## wurtzite AlN (P63mc), Hf on Al's site next to Sc on Al's site, charge -1, spin 1, about Cs symmetry, nucleus: Al with 4 N at 1.80 to 1.91 Å, 3.2 Å from the atom with the most spin, mean of 2 alike
DD-PBE0 on HSE06 geometries results
quadrupole coupling eQVzz/h of ²⁷Al: -4.58 MHz
net spin on the atom (in its Voronoi cell): 0.014 electrons

## alpha-Al2O3 (R-3c), Zr-N pair (ZrAl–NO), charge -1, spin 1/2, about C1 symmetry, nucleus: Al with 6 O at 1.84 to 2.00 Å, 3.47 Å from the atom with the most spin
HSE06 results
quadrupole coupling eQVzz/h of ²⁷Al: -6.85 MHz
field-gradient asymmetry η: 0.28
net spin on the atom (in its Voronoi cell): 0.005 electrons
net s spin on the atom (in its PAW sphere): 0.003 electrons
net p spin on the atom (in its PAW sphere): 0.002 electrons
net d spin on the atom (in its PAW sphere): 0.001 electrons